Task: estimate the r²SCAN+rVV10 shifted to the HSE06 gap result for Ba$_3$GeSe$_4$ (space group Pm, #6).
Answer: computed onset above band gap 0.03 eV, onset of direct absorption at 10 per μm 1.99 eV and efficiency of an ideal solar cell 0.5 μm thick by direct absorption 29.8 %

Task: estimate the r²SCAN shifted to the HSE06 gap result for CeN$_4$NpRb$_2$ (space group P2/m, #10).
Answer: computed onset above band gap 0.27 eV, onset of direct absorption at 10 per μm 2.99 eV, direct absorption at 589 nm 0.00 per μm and efficiency of an ideal solar cell 0.5 μm thick by direct absorption 11.5 %

Q: What does r²SCAN+U shifted to the HSE06 gap give for double perovskite La$_2$NiO$_6$Ru?
A: The computed onset above band gap is 0.21 eV, the onset of direct absorption at 10 per μm is 2.00 eV, the direct absorption at 589 nm is 25 per μm and the efficiency of an ideal solar cell 0.5 μm thick by direct absorption is 14.0 %.

Q: What does r²SCAN shifted to the HSE06 gap give for Sr3CoON2 (space group P4/mmm)?
A: The computed onset above band gap is 0.57 eV, the onset of direct absorption at 10 per μm is 2.92 eV, the direct absorption at 589 nm is 0.00 per μm and the efficiency of an ideal solar cell 0.5 μm thick by direct absorption is 7.0 %.

Task: estimate the r²SCAN+rVV10 shifted to the HSE06 gap result for NbS$_4$V (space group Cmm2, #35).
Answer: computed onset above band gap 0.11 eV, onset of direct absorption at 10 per μm 1.15 eV, direct absorption at 589 nm 17 per μm and efficiency of an ideal solar cell 0.5 μm thick by direct absorption 28.8 %

Q: What does r²SCAN shifted to the HSE06 gap with spin–orbit coupling give for BaPb$_3$S$_4$ (space group Cmmm, #65)?
A: The computed onset above band gap is 0.21 eV, the onset of direct absorption at 10 per μm is 1.87 eV, the direct absorption at 589 nm is 18 per μm and the efficiency of an ideal solar cell 0.5 μm thick by direct absorption is 19.2 %.

Task: estimate the r²SCAN+rVV10 shifted to the HSE06 gap result for AgCl$_8$Na$_2$Sb (space group P2/m, #10).
Answer: computed onset above band gap 0.39 eV, onset of direct absorption at 10 per μm 1.34 eV, direct absorption at 589 nm 3.0 per μm and efficiency of an ideal solar cell 0.5 μm thick by direct absorption 15.8 %

Q: What does r²SCAN+rVV10 shifted to the HSE06 gap give for GeSbSe (space group C2/m)?
A: The computed onset above band gap is 0.62 eV, the onset of direct absorption at 10 per μm is 1.46 eV, the direct absorption at 589 nm is 21 per μm and the efficiency of an ideal solar cell 0.5 μm thick by direct absorption is 10.1 %.

Q: What does r²SCAN shifted to the HSE06 gap give for Ag$_2$ClSe (space group P2$_1$/c, #14)?
A: The computed onset above band gap is 0.23 eV, the onset of direct absorption at 10 per μm is 2.26 eV, the direct absorption at 589 nm is 7.2 per μm and the efficiency of an ideal solar cell 0.5 μm thick by direct absorption is 24.5 %.

Task: estimate the r²SCAN shifted to the HSE06 gap result for LiLa2NpS6 (space group P21/c).
Answer: computed onset above band gap 0.05 eV, onset of direct absorption at 10 per μm 2.59 eV, direct absorption at 589 nm 1.2 per μm and efficiency of an ideal solar cell 0.5 μm thick by direct absorption 21.6 %

Task: estimate the r²SCAN+rVV10 shifted to the HSE06 gap result for Pb3GeSe4 (space group R3m).
Answer: computed onset above band gap 0.50 eV, onset of direct absorption at 10 per μm 1.72 eV, direct absorption at 589 nm 20 per μm and efficiency of an ideal solar cell 0.5 μm thick by direct absorption 17.2 %

Q: What does r²SCAN+rVV10 shifted to the HSE06 gap give for As$_2$Li$_3$Rb$_3$ (space group R$\bar{3}$m, #166)?
A: The computed onset above band gap is 0.33 eV, the onset of direct absorption at 10 per μm is 2.52 eV, the direct absorption at 589 nm is 4.3 per μm and the efficiency of an ideal solar cell 0.5 μm thick by direct absorption is 20.1 %.

Q: What does r²SCAN shifted to the HSE06 gap with spin–orbit coupling give for Al$_2$Ba$_2$CaSb$_4$ (space group C2/m, #12)?
A: The computed onset above band gap is 0.18 eV, the onset of direct absorption at 10 per μm is 1.67 eV, the direct absorption at 589 nm is 18 per μm and the efficiency of an ideal solar cell 0.5 μm thick by direct absorption is 5.1 %.

Task: estimate the r²SCAN+rVV10 shifted to the HSE06 gap result for As$_2$Cs$_8$Se (space group Immm, #71).
Answer: computed onset above band gap 0.52 eV, onset of direct absorption at 10 per μm 2.00 eV and efficiency of an ideal solar cell 0.5 μm thick by direct absorption 19.7 %

Task: estimate the r²SCAN shifted to the HSE06 gap result for Cd$_2$Cs$_4$PbSn (space group Amm2, #38).
Answer: computed onset above band gap 0.37 eV, onset of direct absorption at 10 per μm 1.51 eV, direct absorption at 589 nm 49 per μm and efficiency of an ideal solar cell 0.5 μm thick by direct absorption 16.9 %

Q: What does r²SCAN shifted to the HSE06 gap give for Li$_4$S$_8$SbY$_3$ (space group R$\bar{3}$m, #166)?
A: The computed onset above band gap is 0.98 eV, the onset of direct absorption at 10 per μm is 3.34 eV, the direct absorption at 589 nm is 0.00 per μm and the efficiency of an ideal solar cell 0.5 μm thick by direct absorption is 2.1 %.

Task: estimate the r²SCAN shifted to the HSE06 gap result for ScCrS3 (space group R-3).
Answer: computed onset above band gap 0.31 eV, onset of direct absorption at 10 per μm 2.16 eV, direct absorption at 589 nm 5.0 per μm and efficiency of an ideal solar cell 0.5 μm thick by direct absorption 17.8 %

Task: estimate the r²SCAN+rVV10 shifted to the HSE06 gap result for TlHgF6 (space group P-1).
Answer: computed onset above band gap 0.06 eV, onset of direct absorption at 10 per μm 2.05 eV, direct absorption at 589 nm 17 per μm and efficiency of an ideal solar cell 0.5 μm thick by direct absorption 19.6 %

Task: estimate the r²SCAN shifted to the HSE06 gap result for Co$_5$Sb$_5$Ta$_4$ (space group I$\bar{4}$, #82).
Answer: computed onset above band gap 0.42 eV, onset of direct absorption at 10 per μm 2.23 eV, direct absorption at 589 nm 4.8 per μm and efficiency of an ideal solar cell 0.5 μm thick by direct absorption 17.8 %

Q: What does r²SCAN+rVV10 shifted to the HSE06 gap give for Bi$_2$Pb$_2$S$_3$Se$_2$ (space group P$\bar{3}$m1, #164)?
A: The computed onset above band gap is 0.57 eV, the onset of direct absorption at 10 per μm is 1.98 eV, the direct absorption at 589 nm is 13 per μm and the efficiency of an ideal solar cell 0.5 μm thick by direct absorption is 20.3 %.

Q: What does r²SCAN+rVV10 shifted to the HSE06 gap give for KYGeS3 (space group P21/m)?
A: The computed onset above band gap is 0.14 eV, the onset of direct absorption at 10 per μm is 2.63 eV, the direct absorption at 589 nm is 4.2 per μm and the efficiency of an ideal solar cell 0.5 μm thick by direct absorption is 22.6 %.

Q: What does r²SCAN shifted to the HSE06 gap with spin–orbit coupling give for Lu$_2$Te$_3$ (space group Fddd, #70)?
A: The computed onset above band gap is 1.11 eV, the onset of direct absorption at 10 per μm is 2.27 eV, the direct absorption at 589 nm is 3.2 per μm and the efficiency of an ideal solar cell 0.5 μm thick by direct absorption is 7.9 %.

Task: estimate the r²SCAN+U+rVV10 shifted to the HSE06 gap result for Cl$_{14}$K$_6$V$_3$ (space group P3, #143).
Answer: computed onset above band gap 0.24 eV, onset of direct absorption at 10 per μm 5.16 eV, direct absorption at 589 nm 0.00 per μm and efficiency of an ideal solar cell 0.5 μm thick by direct absorption 8.2 %

Task: estimate the r²SCAN+rVV10 shifted to the HSE06 gap result for Bi$_2$PbS$_2$Se$_2$ (space group R$\bar{3}$m, #166).
Answer: computed onset above band gap 0.54 eV, onset of direct absorption at 10 per μm 1.97 eV, direct absorption at 589 nm 12 per μm and efficiency of an ideal solar cell 0.5 μm thick by direct absorption 19.4 %